Computed values

## tetragonal intermetallic MgAu5Bi (P4/mmm), Li substituting for Au (12-fold site), 1 in 20
vdW-DF-cx results
DOS near EF (about ±0.4 eV): 0.349 states/eV per atom

## rhombohedral calcium manganese indium sulfide CaMnIn4S8 (R3m), Ti substituting for In (4-fold site), 1 in 8
SevenNet-l3i5 (machine-learned potential) results
remark: not the ground state
substitution energy: -1.19 eV

## rhombohedral ordered Cd0.75Zn0.25S0.25Te0.75(11-20) surface (R3m), 4.4 Å film
DFT (PBEsol) results
CBM depth below vacuum: 3.43 eV

## orthorhombic hafnium palladium antimonide HfPdSb(010) surface (Pnma), 10.9 Å film
hybrid DFT (HSE06) results
calculated Eg: 0.00 eV

## Sr2Cu4GaSn3 (P-4m2), neutral Sn vacancy (4-fold site), 30-atom cell
DFT (r2SCAN) results
average nearest-neighbor outward relaxation at the defect site: -0.083 Å
maximum host-atom displacement Δr_max: 0.187 Å

## orthorhombic ordered Ti2MnRh2AuAl0.5Ga1.5 (Fmm2)
r2SCAN+rVV10 results
DOS near EF (about ±0.4 eV): 0.386 states/eV per atom
energy relative to the composition-weighted average of Ti2MnRh2AuGa2 and Ti2MnRh2AuAl2 in their P-4m2 forms: -0.410 meV/atom

## WCo3 (Pmmn), (100) surface, 4.0 Å film
hybrid DFT (HSE06) results
remark: doubtful: it includes the strain energy of another functional's geometry
surface energy σ: 2.28 J/m²

## rhombohedral rhodium palladium arsenide RhPd3As8(0001) surface (R-3), 10.4 Å film
DFT (r2SCAN) results
remark: doubtful: the cells may differ in a second way, such as a distortion that only some of them made, so their differences needn't come from the stated change
DOS near EF (about ±0.2 eV): 0.445 states/eV per atom

## Hf3Ir2CuAl3 (P31m), Au substituting for Ir, 1 in 6
DFT (PBEsol) results
substitution energy: 0.85 eV

## orthorhombic barium zinc chloride BaZnCl4(001) surface (Pbcn), 10.2 Å film
hybrid DFT (HSE06) results
ionization potential (IP): 8.73 eV

## monoclinic TiSn3SAsSe6 (Cm), far pair
BEEF-vdW results
DOS near EF (about ±0.4 eV): 0.345 states/eV per atom

## K2CoV2O7 (P-421m), N substituting for O (next to 2 V), 1 in 14
PBEsol+DMFT results
largest long-lived d-shell local moment in the paramagnetic state: 3.734 μB
largest instantaneous d-electron local moment: 3.772 μB

## cubic intermetallic TaCo2Al (Fm-3m), Sn substituting for Ta, 1 in 8
DFT (PBEsol) results
substitution energy: 0.96 eV

## rhombohedral intermetallic Ba2AuCu(11-20) surface (R3m), 6.8 Å film
SevenNet-0 (machine-learned potential) results
surface energy σ: 0.32 J/m²

## rhombohedral Ag3TeSe3Br (R3m), P substituting for Se, 1 in 12
r2SCAN+SOC results
net spin magnetic moment per cell: 0.990 μB
highest spin magnetic moment among all atomic sites: 0.249 μB
maximum magnitude of the site-projected orbital moment: 0.005 μB

## Pb2SnSe2Te (P-3m1), I substituting for Te, 1 in 4
PET-OMAD-S (machine-learned potential) results
substitution energy: -0.18 eV

## triclinic Sr2AlGeAs (P-1)
hybrid DFT (HSE06) results
length of lattice vector a: 4.284 Å
unit-cell parameter b: 7.680 Å
c-axis lattice parameter: 9.470 Å

## triclinic intermetallic HfNiZn11 (P-1), neutral missing Zn atom (next to 1 Hf, 1 Ni and 12 Zn), 26-atom cell
DFT (r2SCAN) results
DOS near EF (about ±0.4 eV): 0.338 states/eV per atom

## tetragonal neptunium palladium silicide NpPd2Si2 (I4/mmm)
PBEsol+SOC results
remark: not the ground state
net spin moment: 0.65 Bohr magnetons per atom

## tetragonal intermetallic Ag9In2Bi (P4/mmm), neutral C in an interstitial position, 24-atom cell
MVS results
DOS near EF (about ±0.4 eV): 0.265 states/eV per atom

## NaPrTiO4 (P4/nmm)
r2SCAN+SOC results
calculated Eg: 0.00 eV

## V3W5 (P4/mmm), (110) surface, 6.5 Å film
hybrid DFT (HSE06) results
electron work function: 5.00 eV

## cubic barium ruthenium hydride Ba2RuH6 (Fm-3m)
SCAN+rVV10 results
calculated widest band gap in the vicinity of the Fermi level: 2.324 eV
calculated electronic gap between occupied and empty levels: 2.324 eV

## monoclinic ordered Cd0.2Zn0.8S0.4Te0.6 (Cm)
hybrid DFT (HSE06) results
calculated widest band gap in the vicinity of the Fermi level: 1.381 eV
calculated electronic gap between occupied and empty levels: 1.381 eV

## orthorhombic intermetallic IrCo (Pnma)
DFT (r2SCAN) results
length of lattice vector a: 4.555 Å
unit-cell parameter b: 4.220 Å
c-axis lattice parameter: 5.256 Å
calculated density: 16.51 g/cc
nearest-neighbor distance averaged over all atoms: 2.591 Å
shortest interatomic contact: 2.588 Å

## monoclinic YAgSSe (P21)
DFT (PBEsol) results
cell volume per atom: 22.2 Å³ per atom

## trigonal Ti8Al2CN5 (P-3m1)
DFT (r2SCAN) results
length of lattice vector a: 2.992 Å
c-axis lattice parameter: 23.42 Å

## CoSeBr (Pmmn), sheet, 1 layer
TASK results
remark: doubtful
spin polarization near the Fermi level: 22.36 %

## Ba2Ag4SnGe3 (Amm2)
hybrid DFT (HSE06) results
cell volume per atom: 24.2 Å³ per atom

## YFeIrSi2 (I-4m2), (100) surface, 6.0 Å film
DFT (PBEsol) results
electron work function: 4.31 eV

## Hf3Zr2MnGaSb2 (Amm2)
HISS results
cell volume per atom: 21.5 Å³ per atom

## K5LiSbAs (R3m)
optB86b-vdW results
formation energy: -0.45 eV atom⁻¹